Computed values

Within PBEsol, a (110) slab of CsCl-type SrCd (t_film = 8.4 Å) is found to have a specific surface energy of 0.61 J/m2. A (110) slab of Cs2BrI in P4/mmm, No. 123 (t_film = 6.2 Å) was studied in PBEsol, where its specific surface energy equals 0.13 J/m2. Within MS2, the (010) surface of Si2N2O in Cmc21 (11.1 Å film) (remark: doubtful: it includes the strain energy of another functional's geometry) is found to have a specific surface energy of 2.23 J/m2. Within rVV10, a (100) slab of lithium hafnium oxide Li2HfO3 in C2/m, No. 12 (t_film = 14.0 Å) (remark: doubtful: it includes the strain energy of another functional's geometry) is found to have a specific surface energy of 0.81 J/m2. A (11-20) slab of AgGaNBr in R3m, No. 160 (t_film = 10.0 Å) was studied in r²SCAN+D3(BJ)-ATM+SOC (remark: doubtful: it includes the strain energy of another functional's geometry), where its specific surface energy equals 0.43 J/m2. A (100) slab of strontium copper oxide Sr2CuO3 in Immm, No. 71 (t_film = 5.3 Å) was studied in PBEsol (remark: doubtful: it includes the strain energy of another functional's geometry), where its specific surface energy equals 1.85 J/m2. Within SevenNet-l3i5 (machine-learned potential), the (110) surface of AlN in Fm-3m (10.0 Å film) is found to have a specific surface energy of 3.06 J/m2. Within PBEsol, the (110) surface of chalcopyrite AgInSe2 in I-42d (6.6 Å film) (remark: doubtful: it includes the strain energy of another functional's geometry) is found to have a specific surface energy of 0.37 J/m2. Within PBE, the (100) surface of HfWO4 in P-1 (15.0 Å film) is found to have a specific surface energy of 1.64 J/m2. A (100) slab of Mg5SSe3Te in Imm2, No. 44 (t_film = 6.4 Å) was studied in TPSS (remark: doubtful: it includes the strain energy of another functional's geometry), where its specific surface energy equals 0.45 J/m2. Within PBEsol, a (10-10) slab of Zn6As3BrCl2 in P31m, No. 157 (t_film = 12.3 Å) is found to have a specific surface energy of 0.13 J/m2. A (101) slab of CuAl2-type Ta2Ni (t_film = 5.6 Å) was studied in PBE (remark: doubtful: it includes the strain energy of another functional's geometry), where its specific surface energy equals 2.99 J/m2. Within r2SCAN, a (001) slab of intermetallic W2Mo in I4/mmm, No. 139 (t_film = 18.9 Å) (remark: doubtful: it includes the strain energy of another functional's geometry) is found to have a specific surface energy of 4.38 J/m2. Within PBEsol, a (010) slab of zirconium titanium nitride ZrTi2N3 in Immm, No. 71 (t_film = 6.5 Å) is found to have a specific surface energy of 1.47 J/m2. Within PBEsol+D3, a (11-20) slab of Cd3Hg2S4Se in R3m, No. 160 (t_film = 8.5 Å) (remark: doubtful: it includes the strain energy of another functional's geometry) is found to have a specific surface energy of 0.54 J/m2. A (010) slab of ZnCd2Hg3S3Te3 in Cm, No. 8 (t_film = 6.5 Å) was studied in PBEsol, where its specific surface energy equals 0.26 J/m2. Within PBEsol, the (100) surface of WReCo2P2 in Pmn21 (7.6 Å film) (remark: doubtful: it includes the strain energy of another functional's geometry) is found to have a specific surface energy of 2.80 J/m2. A (110) slab of B2 VMn (t_film = 11.9 Å) was studied in PBE (remark: doubtful: it includes the strain energy of another functional's geometry), where its specific surface energy equals 3.30 J/m2. Within LDA, a (11-20) slab of Cd2Zn3S3Se2 in R3m, No. 160 (t_film = 3.9 Å) is found to have a specific surface energy of 0.40 J/m2. A (001) slab of rutile RuO2 (t_film = 7.7 Å) was studied in PBE (remark: doubtful: it includes the strain energy of another functional's geometry), where its specific surface energy equals 1.71 J/m2. Within PBEsol, a (0001) slab of titanium selenide Ti3Se4 in P6_3/m, No. 176 (t_film = 8.9 Å) (remark: doubtful: it includes the strain energy of another functional's geometry) is found to have a specific surface energy of 0.94 J/m2. Within PBEsol, a (001) slab of titanium nitride TiN (t_film = 16.8 Å) is found to have a specific surface energy of 1.51 J/m2. A (010) slab of TiSiN2O in Cc, No. 9 (t_film = 8.7 Å) was studied in PBEsol, where its specific surface energy equals 1.59 J/m2. Within PBEsol, a (110) slab of aluminum arsenide AlAs (t_film = 12.2 Å) (remark: doubtful: it includes the strain energy of another functional's geometry) is found to have a specific surface energy of 0.81 J/m2. The (11-20) surface of BeZnSTe in R3m (7.8 Å film) was studied in LDA (remark: doubtful: it includes the strain energy of another functional's geometry), where its specific surface energy equals 0.18 J/m2. Within PBEsol, the (010) surface of YSc2AlN4 in Cm (4.7 Å film) is found to have a specific surface energy of 2.88 J/m2. Within BLYP, the (100) surface of Sc3Pb in I4/mmm (6.5 Å film) is found to have a specific surface energy of 0.94 J/m2. The (100) surface of NiPb3P4 in I-42m (11.9 Å film) was studied in MACE-MPA-0 (machine-learned potential), where its specific surface energy equals 0.12 J/m2. Within PBE, a (001) slab of Al2Si2O7 in C2/c, No. 15 (t_film = 8.8 Å) (remark: doubtful: it includes the strain energy of another functional's geometry) is found to have a specific surface energy of 1.40 J/m2. Within CHGNet 0.3.0 (machine-learned potential), a (001) slab of orthorhombic SrSnO3 in Pnma, No. 62 (t_film = 5.8 Å) is found to have a specific surface energy of 0.81 J/m2. Within PBE, a (11-20) slab of HfSiC2 in P3m1, No. 156 (t_film = 6.6 Å) (remark: doubtful: it includes the strain energy of another functional's geometry) is found to have a specific surface energy of 1.65 J/m2. The (010) surface of HfZrSi2 in Pmc21 (5.2 Å film) was studied in r2SCAN (remark: doubtful: it includes the strain energy of another functional's geometry), where its specific surface energy equals 2.39 J/m2.